amorphous HfO2 with 6.7 OH per nm², reaction Hf(NMe2)4 → HfC8H24N4(H)* (in which the surface's O-H bond parts, with what it took from the surface in brackets; Hf(NMe2)4 = tetrakis(dimethylamido)hafnium) at a full inhibitor layer of 1,2-ethanedithiol (bound by ethanedithiol + OH* → C2H5S2* + H2O; 3.3 per nm²), 1.19 nm² cell, gas at 10 Pa by transition-state theory on rev-vdW-DF2//r²SCAN+rVV10 (remark: not checked against measurements; one patch of a glass that a learned potential made; with estimated vibrations) => log10 of the first-order rate constant for reaction of the adsorbed species, in s⁻¹, at 250 °C 6.2